Calculated properties

| compound | symmetry | method | remark | result |
|---|---|---|---|---|
| rhombohedral TlTbS$_{2}$ | No. 166 | r2SCAN with spin–orbit coupling | - | S$_{undoped}$(900 K) with DOS scattering 941 uV/K |
| hexagonal ErAgSn | No. 186 | r2SCAN with spin–orbit coupling | The undoped crystal's own electrons and holes change the coefficient by 10 μV/K or more up to 10²⁰ per cm³ at 300 K, up to 10²⁰ at 600 K and up to 10²¹ at 900 K, and the second set's often at heavier doping and lower temperature too. Those values, of which some even have their sign reversed, hang on the overlap, and on giving electrons and holes the same relaxation time. r2SCAN can close a real gap. In the DFT code and without spin-orbit coupling, HSE06 gives these bands no gap | S$_{undoped}$(300 K) with DOS scattering 5 uV/K; S$_{undoped}$(600 K) with DOS scattering 10 uV/K; S$_{undoped}$(900 K) with DOS scattering 11 uV/K |
| hexagonal ordered W$_{0.75}$Mo$_{0.25}$Te$_{2}$ | No. 187 | r2SCAN with spin–orbit coupling | The undoped crystal's own electrons and holes change the coefficient by 10 μV/K or more up to 10¹⁸ per cm³ at 600 K and up to 10¹⁹ at 900 K, and the second set's often at heavier doping and lower temperature too. Those values hang on the gap, and on giving electrons and holes the same relaxation time. r2SCAN usually makes a gap too narrow | S$_{undoped}$(600 K) with DOS scattering 372 uV/K; S$_{undoped}$(900 K) with DOS scattering 246 uV/K |
| ScAl2CON | R-3m | HSE06 with spin–orbit coupling | - | S$_{undoped}$(600 K) with DOS scattering 250 uV/K; S$_{undoped}$(900 K) with DOS scattering 254 uV/K |